Within GGA-PBEsol, Ba2AsTaO6 (Fm-3m) (remark: doubtful: two programs disagree under PBEsol) is found to have a min. optical phonon freq. at Γ (imag. as negative) of -154.1 cm-1.

intermetallic TiZnRhGa (I-4m2) was studied in SOGGA, where its heat of formation equals -0.55 eV atom⁻¹.